Computed values

[DFT-HSE06] Hf3ZrO8 [I-42m, No. 121]: theoretical E_gap = 6.15 eV